{"compound": "adsorbed NH₃ on Ru(0001) bearing 1.3 preadsorbed 1,5-cyclooctadiene (cod) molecules per nm²", "system": "1.59 nm² cell, cod: 1,5-cyclooctadiene", "method": "rev-vdW-DF2", "remark": "this method missed its lab check on clean surfaces", "ΔE_ads (negative for stable adsorption) [eV]": -0.97}
{"compound": "RuCp2 adsorbed on fluorinated α-Al2O3(0001), with 5.1 terminal F and 5.1 bridging F per nm²", "system": "intact molecule, surface coverage 0.73 nm^-2", "method": "rev-vdW-DF2//r²SCAN+rVV10", "remark": "not checked against measurements; a bond of the surface opens", "binding energy to the surface (negative if bound) [eV]": -0.92}
{"compound": "SiH(NMe2)3 adsorbed on hydroxylated wurtzite ZnO(0001), with 5.6 bridging OH per nm²", "system": "intact molecule, surface coverage 0.92 nm^-2", "method": "ωB97M-V//r²SCAN+rVV10", "remark": "not checked against measurements; the slab has an unscreened polarization field; a bond of the surface opens", "binding energy to the surface (negative if bound) [eV]": -1.74}
{"compound": "OH on a c(2×2)-Cl/Cu(100) surface with half a monolayer of Cl in the fourfold hollows", "system": "intact molecule, surface coverage 0.99 nm^-2", "method": "RPBE", "remark": "not checked against measurements", "binding energy to the surface (negative if bound) [eV]": -1.82}